Computed values

Q: What does r2SCAN+rVV10 give for SrHfS4 [P42/mmc]?
A: The density is 5.13 g/cm³, the energy above competing phases is 185 meV/atom and the cohesive energy is 5.07 eV/atom.

Task: estimate the DFT-r2SCAN result for Cu3GaO6 [R3].
Answer: largest atomic moment 0.97 μB, magnetisation 0.25 T and lead of parallel spins over the best other order -78 meV per magnetic atom

Task: estimate the r2SCAN+rVV10 result for stannous chlorophosphate [Ama2].
Answer: energy to give off O2 6.58 eV per molecule and mass that the first step gives off as O2 17.4 %

Task: estimate the DFT-r2SCAN result for Cu3IrO5 [P63/mmc].
Answer: density 6.81 g/cm³, energy above competing phases 329 meV/atom, cohesive energy 4.17 eV/atom and states at Fermi level 0.86 per eV per atom

Task: estimate the DFT-r2SCAN result for GdIn2O4 [P63cm].
Answer: volume 14.6 Å³ per atom

Q: What does r2SCAN+rVV10 give for Cu4SnO4 [Pcca]?
A: The volume is 12.3 Å³ per atom.

Task: estimate the DFT-r2SCAN result for IrV3 [Fm-3m].
Answer: formation energy -0.48 eV per atom

Task: estimate the r2SCAN+rVV10 result for CdCu2O2 [P-4c2].
Answer: shear modulus 11 GPa and Young's modulus 33 GPa